Calculations on Sb(Se) in a sheet of ordered SnS₁.₅Se₀.₅ (1-in-6 replacement) with PBEsol yield a total spin magnetic moment of the cell of 1 Bohr magnetons and a largest single-site spin moment (m_max) of 0.266 Bohr magnetons.

With PBEsol, we obtain for a neutral Zn vacancy in ZnBiInS4 (Imma) (28-atom cell) (remark: doubtful: the moment doesn't fit the electron count, so bands are partly filled on this k-mesh) a total spin magnetic moment of the cell of 0.558 Bohr magnetons and a largest single-site spin moment (m_max) of 0.042 Bohr magnetons.

Calculations on neutral Fᵢ in artroeite (H₂PbAlO₂F₃) (calculated in a cell of 36 atoms) with PBEsol yield a total spin magnetic moment of the cell of 1 Bohr magnetons and a largest single-site spin moment (m_max) of 0.157 Bohr magnetons.

Calculations on a neutral As vacancy in B2AsP (P-4m2) (32-atom cell) with LDA (remark: doubtful) yield a total spin magnetic moment of the cell of 0.366 Bohr magnetons and a largest single-site spin moment (m_max) of 0.029 Bohr magnetons.

Calculations on a neutral vanadium-on-Fe antisite in FeVO₄ (iron(III) vanadate) (I-4m2) (calculated in a cell of 24 atoms) with LDA+U yield a total spin magnetic moment of the cell of 5.001 Bohr magnetons and a largest single-site spin moment (m_max) of 4.105 Bohr magnetons.

Calculations on neutral V(Cl) (site 1 of 2) in KNaSn₂Cl₆ (R3) (calculated in a cell of 30 atoms) with LDA yield a total spin magnetic moment of the cell of 1 Bohr magnetons and a largest single-site spin moment (m_max) of 0.811 Bohr magnetons.

With LDA, we obtain for Ti(In) in InS (indium monosulfide) (Pnnm) (dopant: Ti, 25%) a total spin magnetic moment of the cell of 0.976 Bohr magnetons and a largest single-site spin moment (m_max) of 0.574 Bohr magnetons.

With TM, we obtain for neutral Liᵢ in LuF₃ (lutetium trifluoride) (Pm-3m) (calculated in a cell of 32 atoms) (remark: doubtful) a total spin magnetic moment of the cell of 0.003 Bohr magnetons and a largest single-site spin moment (m_max) of 0.000 Bohr magnetons.

Calculations on neutral Alᵢ in CsH₄AlO₂F₄ (C2/c) (calculated in a cell of 24 atoms) with PBEsol yield a total spin magnetic moment of the cell of 1 Bohr magnetons.

Calculations on neutral V(As) (site 1 of 5) in InGa₂B₂As₅ (Cm) (calculated in a cell of 30 atoms) with PBEsol (remark: doubtful: it relaxed to a cell whose proportions differ from the given one's by over 8%) yield a total spin magnetic moment of the cell of 0.874 Bohr magnetons and a largest single-site spin moment (m_max) of 0.282 Bohr magnetons.

With SCAN+rVV10, we obtain for Ru substituting for Zn in chalcopyrite ZnSiP2 (I-42d) (10% Ru) a total spin magnetic moment of the cell of 1.999 Bohr magnetons and a largest single-site spin moment (m_max) of 0.936 Bohr magnetons.

With r2SCAN, we obtain for Si(N) (6-fold site) in CaTiN₂ (Pmmn) (1-in-16 replacement) a total spin magnetic moment of the cell of 1 Bohr magnetons and a largest single-site spin moment (m_max) of 0.289 Bohr magnetons.

With PBEsol, we obtain for Fe substituting for Ni (next to 4 Ir and 8 Ni) in IrNi6Cu (P4/mmm) (1 in 24) (remark: doubtful) a total spin magnetic moment of the cell of 13.16 Bohr magnetons.

With r2SCAN, we obtain for neutral V(S) (next to 2 Ag, 1 Cr and 2 Ti) in AgCrTiS₄ (P2) (calculated in a cell of 28 atoms) a total spin magnetic moment of the cell of 12 Bohr magnetons and a largest single-site spin moment (m_max) of 2.974 Bohr magnetons.

Calculations on N substituting for O (4-fold site) in ScHf2NbO8 (C2) (1 in 16) with r2SCAN yield a total spin magnetic moment of the cell of 1 Bohr magnetons and a largest single-site spin moment (m_max) of 0.541 Bohr magnetons.

With LDA+U, we obtain for neutral V(K) in K₂CrOF₅ (C2/c) (calculated in a cell of 36 atoms) a total spin magnetic moment of the cell of 3 Bohr magnetons and a largest single-site spin moment (m_max) of 0.931 Bohr magnetons.

With PBEsol, we obtain for Ru(Ga) in zinc-blende gallium(III) arsenide (1-in-16 replacement) (remark: doubtful) a total spin magnetic moment of the cell of 0.333 Bohr magnetons and a largest single-site spin moment (m_max) of 0.142 Bohr magnetons.

Calculations on Au substituting for Al in AlSb (F-43m) (1 in 27) with r2SCAN (remark: doubtful: the moment doesn't fit the electron count, so bands are partly filled on this k-mesh) yield a total spin magnetic moment of the cell of 1.25 Bohr magnetons and a largest single-site spin moment (m_max) of 0.138 Bohr magnetons.

Calculations on Ge(As) in AsNbO₄ (P2₁) (1-in-4 replacement) with optB86b-vdW yield a total spin magnetic moment of the cell of 1 Bohr magnetons and a largest single-site spin moment (m_max) of 0.321 Bohr magnetons.

Calculations on Ca substituting for Gd in GdCu4In (F-43m) (1 in 4) with r2SCAN (remark: doubtful) yield a total spin magnetic moment of the cell of 22.15 Bohr magnetons and a largest single-site spin moment (m_max) of 6.839 Bohr magnetons.

With LDA, we obtain for Ta(Sc) in wolframite-type scandium niobate (P2/c) (1-in-4 replacement) a total spin magnetic moment of the cell of 1.93 Bohr magnetons and a largest single-site spin moment (m_max) of 0.517 Bohr magnetons.

With r2SCAN, we obtain for As(S) in CdHg₂SSe₂ (Cm) (1-in-6 replacement) (remark: doubtful) a total spin magnetic moment of the cell of 0.499 Bohr magnetons and a largest single-site spin moment (m_max) of 0.105 Bohr magnetons.

Calculations on Be(C) (site 2 of 2) in Y₂C₃N₆ (C2/m) (1-in-9 replacement) with r2SCAN (remark: doubtful) yield a total spin magnetic moment of the cell of 2 Bohr magnetons and a largest single-site spin moment (m_max) of 0.711 Bohr magnetons.

With HSE06, we obtain for neutral V(Sc) in Sc₂FeS₄ (I4₁/amd) (calculated in a cell of 28 atoms) a total spin magnetic moment of the cell of 19 Bohr magnetons.

With r2SCAN, we obtain for a neutral N vacancy in PbC2N2S2 (C2/c) (28-atom cell) a total spin magnetic moment of the cell of 1 Bohr magnetons and a largest single-site spin moment (m_max) of 0.184 Bohr magnetons.

With LDA, we obtain for Pd(Ni) in Ca₂NiN₂ (I4/mmm) (1-in-6 replacement) (remark: doubtful: the moment doesn't fit the electron count, so bands are partly filled on this k-mesh) a total spin magnetic moment of the cell of 2.106 Bohr magnetons and a largest single-site spin moment (m_max) of 0.853 Bohr magnetons.

With PBEsol, we obtain for Co substituting for Si in Mg2SiO4 (Cmc21) (1 in 10) (remark: doubtful: the cell isn't fully relaxed) a total spin magnetic moment of the cell of 1 Bohr magnetons and a largest single-site spin moment (m_max) of 0.635 Bohr magnetons.

Calculations on Y(U) in LiUN₂ (I4₁/amd) (dopant: Y, 25%) with HSE06 yield a total spin magnetic moment of the cell of 1 Bohr magnetons and a largest single-site spin moment (m_max) of 1.057 Bohr magnetons.

With LDA, we obtain for Mn(Li) in LiCu₃TiTe₄ (P-43m) (1-in-4 replacement) a total spin magnetic moment of the cell of 4.001 Bohr magnetons and a largest single-site spin moment (m_max) of 3.575 Bohr magnetons.

With MS1, we obtain for neutral Vac(Cl) in VCl₃ (vanadium(III) chloride) (P-31m) (calculated in a cell of 24 atoms) a total spin magnetic moment of the cell of 13 Bohr magnetons and a largest single-site spin moment (m_max) of 2.182 Bohr magnetons.

With r2SCAN, we obtain for In substituting for Ta in M'-YTaO4 (P2/c) (1 in 4) a total spin magnetic moment of the cell of 2 Bohr magnetons.

Calculations on neutral Rhᵢ in CdRhF₆ (R-3) (calculated in a cell of 32 atoms) with r2SCAN+rVV10 yield a total spin magnetic moment of the cell of 0.993 Bohr magnetons and a largest single-site spin moment (m_max) of 0.580 Bohr magnetons.